First-principles data

At the r2SCAN+rVV10//rev-vdW-DF2 level, an adlayer of SiCl on Mo(321) (1.11 nm² cell) (remark: at best metastable in rev-vdW-DF2) shows a mean formation energy per adsorbate (0.9 per nm², against SiH4(g), HCl(g) and H2(g)) of -2.99 eV, a mean formation energy per adsorbate (2.7 per nm², against SiH4(g), HCl(g) and H2(g)) of -2.97 eV, a mean formation energy per adsorbate (3.6 per nm², against SiH4(g), HCl(g) and H2(g)) of -2.90 eV, a mean formation energy per adsorbate (5.4 per nm², against SiH4(g), HCl(g) and H2(g)) of -2.83 eV and a mean formation energy per adsorbate (10.8 per nm², against SiH4(g), HCl(g) and H2(g)) of -2.08 eV.

According to r2SCAN+rVV10, SiH4 adsorbate on the clean (10-10) surface of ruthenium (coverage 1.09 per nm², reacted: split into SiH (on Ru) and 3 × H (on Ru), 3 Si-H bonds opened) (remark: this method missed its lab check) has a reactive adsorption energy from the gas (negative if exothermic) of -4.21 eV.

At the rev-vdW-DF2//r2SCAN+rVV10 level, the reaction SiMe2(NMe2)2 → SiMe2(NMe2)* + NMe2* (dissociative adsorption) on bare HfO2(-111) slab of the monoclinic polymorph (cell cross-section 1.31 nm² parallel to the surface) (remark: r2SCAN+rVV10 missed its lab check on barriers; the saddle may be that of another motion) shows an activation barrier (from the adsorbed state) of 0.42 eV, a transition-state energy (relative to the separated reactants) of -1.19 eV, a reverse barrier of 0.32 eV and an overall barrier (largest rise from any state to a later one) of 0.42 eV.

According to RPBE//rev-vdW-DF2, the reaction cyclo[C(CH2CH3)(SiH3)CHCHCHCH]* → cyclo[C(CH2CH3)(SiH2)CHCHCHCH]* + H* on Si-terminated NiSi2(111) (remark: not checked against measurements) has a reaction energy (each species adsorbed separately) of -0.63 eV.

According to r2SCAN+rVV10, CHF3 adsorbed on an amorphous Al2O3 surface carrying 7.2 F per nm² (molecular adsorption, coverage 0.90 nm⁻²) (remark: one small patch, and a learned potential made the glass; the surface is metastable, as it has a lower form) has a shortest bond from adsorbate F to surface Al of 2.02 Å, a largest change in C-F bond length on adsorption of 0.108 Å and a largest change in C-H bond length on adsorption of 0.001 Å.

At the r2SCAN meta-GGA level, an O atom (bonded to 3 In and 1 Zn; 2.96 Å from the defect) at interstitial H (charge -1; as a hydroxyl; nearest metals Zn at 2.4 Å, In at 2.5 Å, In at 2.6 Å, In at 2.9 Å and In at 3.1 Å) in amorphous In-Ga-Zn oxide (In:Ga:Zn = 5:1:3) (remark: such values missed their lab check; a learned potential made the glass; it may ionize in a larger cell; metals trap two of the electrons, and in HSE06 such forms are almost never as stable as charge +1; includes a lasting rearrangement of the glass) shows a quadrupole coupling C_Q of ¹⁷O of -1.64 MHz and a field-gradient asymmetry η of 0.26.

At the r2SCAN+rVV10 level, the etch step (*Si)SiI3 + H(g) → *Si• + SiHI3(g) (H• breaking the last Si-Si back bond) on Si(111):H with one H per top Si (simulation cell with a 1.15 nm² cross-section parallel to the surface) (remark: this method missed its lab check on barriers; no saddle was found; semilocal DFT tends to lower or remove radicals' barriers; the barrier from the intact adsorbed state is unknown) shows an activation barrier (from the start of the path) of 0.00 eV and an overall barrier (largest rise from any state to a later one, desorption included) of 0.41 eV.

At the transition-state theory on rev-vdW-DF2//r2SCAN+rVV10 level, the reaction [C2H3O2]* + HfCl4 → Cl* + [C2H3O2]HfCl3* at a full inhibitor layer of acetic acid (bound by AcOH + OH* → C2H3O2* + H2O; 5.7 per nm²), less one molecule per cell, on wurtzite-type CoO(0001) surface with a bridging OH coverage of 5.7 nm⁻² (model of the native oxide of Co) (1.40 nm² supercell, gas pressure 10 Pa) (remark: not checked against measurements; from a constrained structure, not a true saddle; other bonds change too; the constraint may raise the top; the product can fall back, so it assumes a further step that takes 1 s; this method nearly closes the oxide's gap; with estimated vibrations) shows a log10 of the net rate per site in s⁻¹, ignoring competing reactions (150 °C) of -10.1, a log10 of the net rate per site in s⁻¹, ignoring competing reactions (250 °C) of -5.7 and a log10 of the net rate per site in s⁻¹, ignoring competing reactions (350 °C) of -4.1.

According to scalar-relativistic PBE0, an isolated neutral K–Hg atom pair (lowest electronic state found, relative to the separated-atom limit) (remark: not checked against measurements) has an interaction energy (1.3 Å apart) of 51.87 eV, an interaction energy (1.4 Å apart) of 36.03 eV, an interaction energy (1.5 Å apart) of 25.38 eV, an interaction energy (1.6 Å apart) of 18.14 eV, an interaction energy (1.8 Å apart) of 9.669 eV and an interaction energy (2 Å apart) of 5.398 eV.

According to CCSD(T)//ωB97X-D3(BJ), the loss of Cl⁻ from MoF2Cl on gas-phase electron attachment to leave neutral MoF2 (remark: not checked against measurements) has a thermochemical threshold energy at 0 K of 0.59 eV.

At the r2SCAN+rVV10 level, a polar o-phase (Pca21) ZrO2 (111) layer between two grounded Ir (111) contacts (6 cation planes thick, fcc Ir strained to fit the film, abrupt single-domain model, polarization counted from cubic fluorite, at the interface that the polarization points toward) (remark: not checked against measurements) shows an areal density of contacts from the film's O to the electrode's Ir of 6.6 per nm², a shortest length of contacts from the film's O to the electrode's Ir of 2.03 Å, a mean length of contacts from the film's O to the electrode's Ir of 2.09 Å, an areal density of contacts from the film's Zr to the electrode's Ir of 28.4 per nm², a shortest length of contacts from the film's Zr to the electrode's Ir of 2.88 Å and a mean length of contacts from the film's Zr to the electrode's Ir of 3.29 Å.

According to RPBE + dilute-defect thermodynamics, Al on Cu's site in Cu2Al3 in P-3m1 (remark: not checked against measurements; defects are too plentiful for the dilute model) has an effective formation energy at low temperature (stoichiometric crystal) of 1.16 eV.

According to PBEsol ΔSCF on r2SCAN+rVV10 geometries, a surface Ir atom (bonded to 9 Ir, and to W of the adsorbate; level with the adsorbate-free surface's top heavy atom) beside reacted WCl6 (split into Cl5W (on Ir) and Cl (on Ir)) on bare (111)-oriented iridium surface (adsorbed at an areal density of 0.98/nm²) (remark: its lab check passed, but had no case like this; other products may be lower) has a core-level Ir 4f7/2 binding energy (from the Fermi level, calibrated to one measured line) of 60.55 eV and a core-level Ir 4f7/2 binding-energy shift (relative to the substrate's own line) of -0.26 eV.

At the LAK + Boltzmann transport with a constant mean free path level, CaMgPd in Pnma (r2SCAN structure, axes b < a < c) (remark: not checked against measurements) shows a transverse orbital magnetoresistance Δρ/ρ (averaged over three axes, with field times mean free path at 100 T nm) of 3.4 %, a transverse orbital magnetoresistance Δρ/ρ (averaged over three axes, with field times mean free path at 1000 T nm) of 62 %, a longitudinal orbital magnetoresistance Δρ/ρ (averaged over three axes, with field times mean free path at 100 T nm) of 1.8 % and a longitudinal orbital magnetoresistance Δρ/ρ (averaged over three axes, with field times mean free path at 1000 T nm) of 26 %.

At the ωB97X-D3(BJ) level, gaseous HCOOMe⁺ (doublet, cation of: methyl formate) shows a shortest C-H bond length of 1.085 Å, a longest C-H bond length of 1.104 Å, a shortest C-O bond length of 1.253 Å and a longest C-O bond length of 1.495 Å.

According to scalar-relativistic PBE0, an isolated neutral Ne–Ca atom pair (lowest electronic state found, relative to the separated-atom limit) (remark: not checked against measurements) has an interaction energy (0.4 Å apart) of 943.4 eV, an interaction energy (0.45 Å apart) of 704.9 eV, an interaction energy (0.5 Å apart) of 519.7 eV, an interaction energy (0.6 Å apart) of 288.1 eV, an interaction energy (0.7 Å apart) of 169.5 eV and an interaction energy (0.8 Å apart) of 106.6 eV.

At the transition-state theory on optB88-vdW//r2SCAN+rVV10 (no better than guessing on published processes) level, the initial uptake of GeH4 with no inhibitor on bare Si0.5Ge0.5(100), with buckled dimers (p(2×2)) versus amorphous SiO2 with 4.1 OH per nm² (10 Pa precursor partial pressure) (remark: r2SCAN+rVV10 missed its lab check on sticking probabilities; first steps on ideal surfaces, not a film's selectivity; one patch of a glass that a learned potential made; the limits are for a further step that takes 1 s or no time; the reference surface relaxed to a lower form; the slab has a lower form; this approach missed its lab check on selectivity; uptake on bare SiGe may be too low) shows a lower limit of log10 of the uptake rate on bare SiGe over that on SiO2 (400 °C) of 8.5, a lower limit of log10 of the uptake rate on bare SiGe over that on SiO2 (500 °C) of 5.8, a lower limit of log10 of the uptake rate on bare SiGe over that on SiO2 (600 °C) of 3.8, a upper limit of log10 of the uptake rate on bare SiGe over that on SiO2 (400 °C) of 9.8, a upper limit of log10 of the uptake rate on bare SiGe over that on SiO2 (500 °C) of 8.6 and a upper limit of log10 of the uptake rate on bare SiGe over that on SiO2 (600 °C) of 7.7.

At the ωB97X-D3(BJ) level, gaseous WCl4(OH) (name: tetrachloro(hydroxo)tungsten) shows a zero-point energy of 0.515 eV, a lowest harmonic wavenumber of 70 cm-1 and a highest harmonic wavenumber of 3852 cm-1.

According to B3LYP-D4/C-PCM with no outer waters, aqueous [MoOF2(OH)3]²⁻ (octahedral, doublet) has a highest harmonic wavenumber of 3805 cm-1.

According to HSE06 on r2SCAN geometries, an In atom (neighbours O at 2.05, 2.12, 2.14, 2.18 and 2.53 Å; nearest metal Zn at 3.13 Å; 2.11 Å from the defect) at an O vacancy (charge +1; the missing O was bonded to 1 In, 1 Ga and 1 Zn; nearest metals Ga at 1.7 Å, Zn at 1.9 Å, In at 2.1 Å, In at 3.2 Å and Ga at 3.3 Å) in amorphous In-Ga-Zn oxide (In:Ga:Zn = 4:2:3) (remark: not checked against measurements; a learned potential made the glass; this method's Ga and In couplings were 30 to 70% too small in two measured radicals; the isotropic part lacks core polarization; this form is never the stable one in HSE06) has an isotropic ¹¹⁵In hyperfine coupling of 60.0 MHz, a principal ¹¹⁵In hyperfine value (smallest in size) of 44.2 MHz, a principal ¹¹⁵In hyperfine value (middle in size) of 46.4 MHz and a principal ¹¹⁵In hyperfine value (largest in size) of 89.3 MHz.

At the harmonic free energies on rev-vdW-DF2 level, an adlayer of PF3 on Pt(111) (1.29 nm² cell) (remark: rough, and ignores reactions) shows an equilibrium coverage (200 °C, under 10 Pa of PF3) of 3.9 per nm², an equilibrium coverage (300 °C, under 10 Pa of PF3) of 3.1 per nm² and an equilibrium coverage (400 °C, under 10 Pa of PF3) of 0.0 per nm².

According to PBEsol on rescaled r2SCAN geometries, an isolated 1.75 nm thick (110) slab of cubic gold in #225 (thickness 12 ML, temperature 300 K, current direction [001]) (remark: not checked against measurements) has a ballistic conductance per width of 16.7 G₀/nm, a ballistic conductance per cross-sectional area of 0.747 ×10¹⁵ S/m², a ratio to the bulk's ballistic conductance per area of 0.846 and a ratio to the bulk's conductivity (at the same constant relaxation time) of 0.703.

According to HSE06 hybrid DFT, a vacancy–H defect pair (V_Ca–H_i) in cubic calcium fluoride (ground-state configuration in each charge state) (remark: the supercell may bias an open shell's anisotropy; not checked against measurements) has a lowest principal value of the elastic dipole (positive if it expands the crystal) (charge 0) of -2.0 eV, a middle principal value of the elastic dipole (positive if it expands the crystal) (charge 0) of 5.3 eV and a highest principal value of the elastic dipole (positive if it expands the crystal) (charge 0) of 5.7 eV.

According to r2SCAN meta-GGA, a freestanding nanowire (growth direction [110], diameter 0.77 nm) of tetragonal tantalum phosphide in #109 (14 atoms/cell, cell formula Ta7P7) (remark: partly reconstructed from the ideal cut) has a density of states at the Fermi level of 0.483 states/(eV atom).